DFT results

1. β-TiCu3, -1% [010] uniaxial strain: OFR2 density of states N(E) averaged over approximately E_F ± 0.2 eV 0.646 states/eV per atom
2. BeCdZn2Te4 (#8): r2SCAN direction-averaged hole mass m_h (harmonic mean) 0.283 mₑ, BeZnTe2–CdZnTe2 mixing energy (Cm endmembers as reference) 24.32 meV atom⁻¹
3. Cu6InSn (#187): r2SCAN density of states N(E) averaged over approximately E_F ± 0.2 eV 0.289 states/eV per atom
4. MgBe2Zn2Se5 (#160): DD-r2SCANH computed VBM–CBM gap 3.69 eV
5. Ca6Sn2O (Fm-3m): HSE06 computed min. direct gap 0.846 eV
6. C54 RuAl2, +1.5% [010] uniaxial strain: PBEsol lowest optical phonon frequency at Γ (imaginary shown as negative) 134.2 1/cm
7. Al4N2AsSb (Pmm2): LDA density of states N(E) averaged over approximately E_F ± 0.4 eV 0.184 states/eV per atom
8. BaSrPb4As4 (#10): rVV10 (remark: without LO-TO splitting) highest Γ-point phonon frequency 168 1/cm